Computed values

We ran r2SCAN+rVV10 on (0001)-oriented wurtzite Al<sub>0.67</sub>Sc<sub>0.33</sub>N between shorted (111)-oriented platinum electrodes (8 cation planes thick, ordered alloy with zigzag chains of the rarer cation, fcc Pt strained to fit the film, abrupt single-domain model, polarized from bottom to top, with one added H atom in the layer of cation plane 3 from the bottom, one per 55 Å², neutral cell) (remark: not checked against measurements) and found that its distance from the added H to the nearest Sc after relaxation is 2.18 Å, its distance from the added H to the nearest N after relaxation is 1.03 Å and its distance from the added H to the nearest Al after relaxation is 2.10 Å.